LiLa2TaO6 [P21/c], gap: own
functional: MPB, on r2SCAN with the gap of PBE0
shortest anomalous-dispersion wavelength λ_min of a waveguide: 530 nm

α-lithium aluminium oxide [R-3m]
functional: DFT-r2SCAN
formation energy: -2.97 eV/atom
measured: LiAlO2 (γ, P41212): formation enthalpy -1188.7 kJ/mol (298.15 K, solution calorimetry)